[PBEsol] lanthanum silver oxide (LaAgO₂) [R3̄m], P = 10 GPa (remark: without LO-TO splitting): ω_max(Γ) = 644 cm⁻¹
[PBE+D3(BJ)] YTeCl [P6₃mc], fixed BiTeCl cell (remark: without LO-TO splitting): ω_max(Γ) = 223 cm⁻¹
[PBE] Cd₂SSe [P3m1], (112̄0) biaxial strain, ε = +1.5% (remark: without LO-TO splitting): ω_max(Γ) = 240 cm⁻¹
[PBE+D3(BJ)] Hf₃SSe₅ [P3m1], P = 4 GPa (remark: without LO-TO splitting): ω_max(Γ) = 318 cm⁻¹
[PET-MAD-S 1.6 (machine-learned potential)] indium gold phosphide (In₄Au₃P₇) [R3m] (remark: without LO-TO splitting): ω_max(Γ) = 329 cm⁻¹
[SevenNet-0 (machine-learned potential)] L12 ZrRh₃ (remark: without LO-TO splitting): ω_max(Γ) = 143 cm⁻¹
[PBEsol] rubidium yttrium sulfide (RbYS₂) [R3̄m], (112̄0) biaxial strain, ε = -2% (remark: without LO-TO splitting): ω_max(Γ) = 279 cm⁻¹
[PET-MAD-S 1.6 (machine-learned potential)] Ge₅SiN₈ [F4̄3m] (remark: without LO-TO splitting): ω_max(Γ) = 879 cm⁻¹